According to HSE06, a neutral Co self-interstitial (Co<sub>i</sub>) in Rb<sub>2</sub>CoI<sub>4</sub> [P2<sub>1</sub>/m] (28-atom cell) has a calculated HOMO-LUMO energy gap ΔE<sub>HL</sub> of 0.932 eV, a net spin magnetic moment per cell of 13 Bohr magnetons and a largest on-site spin moment of 2.585 Bohr magnetons.

At the PBEsol level, a neutral vacant Ga site (Va<sub>Ga</sub>) (site 6 of 6) in Ga<sub>6</sub>As<sub>5</sub>Sb [P3m1] (36-atom cell) shows a calculated HOMO-LUMO energy gap ΔE<sub>HL</sub> of 0.000 eV.

At the r2SCAN level, Si substituting for N (next to 3 In and 3 Sc) in YSc2In2N5 [R3m] (20% Si) shows a calculated HOMO-LUMO energy gap ΔE<sub>HL</sub> of 0.000 eV.

At the DD-r²SCANH level, a neutral Si interstitial in alpha-cristobalite SiO2 [P41212] (24-atom cell) shows a calculated HOMO-LUMO energy gap ΔE<sub>HL</sub> of 4.726 eV.

At the HSE06+D3(BJ) level, a Mg substitutional on Ag (Mg<sub>Ag</sub>) in AgInP<sub>2</sub>Se<sub>6</sub> [P-31c] (1 in 4) shows a calculated HOMO-LUMO energy gap ΔE<sub>HL</sub> of 0.000 eV.

According to HSE06, a neutral vacant Mo site (Va<sub>Mo</sub>) (site 2 of 4) in Mo<sub>4</sub>SSe<sub>5</sub>Te<sub>2</sub> [P1] (24-atom cell) has a calculated HOMO-LUMO energy gap ΔE<sub>HL</sub> of 0.000 eV.

At the GFN1-xTB (tight binding) level, a Sb substitutional on Ge (Sb<sub>Ge</sub>) (next to 3 Ge and 1 Si) in SiGe [Cmc2<sub>1</sub>] (1 in 18) shows a calculated HOMO-LUMO energy gap ΔE<sub>HL</sub> of 0.000 eV.

At the r2SCAN level, a neutral B vacancy in Ga4BP5 [R3m] (40-atom cell) (remark: doubtful: the moment doesn't fit the electron count, so bands are partly filled on this k-mesh) shows a calculated HOMO-LUMO energy gap ΔE<sub>HL</sub> of 0.000 eV.

At the HSE06 level, Cl substituting for O (next to 4 Mg and 2 Ni) in MgNiO2 [Pmmm] (1 in 24) shows a calculated HOMO-LUMO energy gap ΔE<sub>HL</sub> of 0.934 eV, a net spin magnetic moment per cell of 1 Bohr magnetons and a largest on-site spin moment of 1.696 Bohr magnetons.

At the HSE06+D3(BJ) level, MoReS<sub>4</sub> [Pm] shows a calculated HOMO-LUMO energy gap ΔE<sub>HL</sub> of 0.699 eV.

According to r2SCAN, a P substitutional on S (P<sub>S</sub>) (next to 4 Sn and 2 Sr) in SrSnS<sub>2</sub> [Pmc2<sub>1</sub>] (1 in 16) has a calculated HOMO-LUMO energy gap ΔE<sub>HL</sub> of 0.000 eV.

According to HSE06, a Ge substitutional on Al (Ge<sub>Al</sub>) in Sc<sub>2</sub>VAlO<sub>6</sub> [R3] (1 in 4) has a calculated HOMO-LUMO energy gap ΔE<sub>HL</sub> of 1.706 eV, a net spin magnetic moment per cell of 9 Bohr magnetons and a largest on-site spin moment of 2.254 Bohr magnetons.